Computed values

At the GGA-PBE level, Ca2Zr5O12 (space group P-1) shows an energy of formation of -3.34 eV/atom.

According to HSEsol, rhombohedral potassium lanthanum telluride (KLaTe2) (space group R-3m, no. 166) has an energy of formation of -1.69 eV/atom.

According to r2SCAN+U, monoclinic lithium nickel fluoride (Li2NiF5) (space group Cm, no. 8) has an energy of formation of -2.52 eV/atom.

At the r²SCAN level, rhombohedral niobium ruthenium aluminum arsenide (Nb2Ru3AlAs) (space group R3m, no. 160) (treated as non-magnetic) shows an energy of formation of -0.56 eV/atom.

At the rev-vdW-DF2 level, rhombohedral TlCdO2Cl (space group R-3m, no. 166) shows an energy of formation of -0.92 eV/atom.

At the GGA-PBE level, tetragonal magnesium aluminum selenide (MgAl2Se4) (space group I-4, no. 82) shows an energy of formation of -0.99 eV/atom.

According to r2SCAN+D4, triclinic As3PO2S4 (space group P-1, no. 2) has an energy of formation of -0.65 eV/atom.

At the r2SCAN+rVV10 level, rhombohedral potassium actinium telluride (KAcTe2) (space group R-3m, no. 166) shows an energy of formation of -1.76 eV/atom.

At the r²SCAN level, Re3OsIrAl5 (space group P4mm) shows an energy of formation of -0.47 eV/atom.

At the r2SCAN+U level, monoclinic sodium nickel iron oxide (Na3NiFe2O6) (space group C2/m, no. 12) shows an energy of formation of -1.64 eV/atom.

According to r²SCAN, tetragonal Fe-Al compound Fe5Al8 (space group I4/mmm, no. 139) has an energy of formation of -0.16 eV/atom.

According to r²SCAN, orthorhombic Gd-Cu-In compound GdCu5In (space group Pnma, no. 62) has an energy of formation of -0.23 eV/atom.

At the r²SCAN level, rhombohedral U5P2S3 (space group R-3m, no. 166) shows an energy of formation of -1.61 eV/atom.

In experiments on K3AlF6 (I41/a), the formation enthalpy is -795 kcal/mol (298 K). According to r2SCAN0, cubic potassium hexafluoroaluminate has an energy of formation of -3.50 eV/atom.

At the r²SCAN level, tetragonal Mn-Ru-Pt compound Mn2RuPt (space group I4/mmm, no. 139) shows an energy of formation of -0.40 eV/atom.

At the r²SCAN level, Sm30O44(O2) (space group Cm) shows an energy of formation of -3.66 eV/atom.